Sb adatom on freestanding monolayer 1T-PtS2 | DFT-HSE06 (remark: such sites, shapes and spins missed their lab check) | Sb atom height h relative to the outer atomic plane of the sheet at charge +1 2.45 Å | net atomic charge of Sb from Bader analysis, charge state +1 0.64 e | total spin magnetisation (q = 0) 1 μB | nearest-neighbor Sb–S distance in charge state 0 2.40 Å | net atomic charge of Sb from Bader analysis, charge state 0 0.82 e | total spin magnetisation (q = -1) 0.0 μB
Sb adatom on freestanding monolayer 1T-SnS2 | DFT-HSE06 (remark: such sites, shapes and spins missed their lab check) | Sb atom height h relative to the outer atomic plane of the sheet at charge +1 0.75 Å | net atomic charge of Sb from Bader analysis, charge state +1 0.99 e | total spin magnetisation (q = 0) 1 μB | nearest-neighbor Sb–S distance in charge state 0 2.58 Å | Sb atom height h relative to the outer atomic plane of the sheet at charge 0 0.76 Å | net atomic charge of Sb from Bader analysis, charge state 0 0.95 e